First-principles data

Compound & Space group & Method & Remark & Mixing enthalpy (reference states: Li and Cu, both in space group Fm-3m) [meV atom⁻¹] \\
\hline
LiCu & P4/mmm & GGA-PBE & doubtful: the cell and its end members may not have kept one structure & -20.71 \\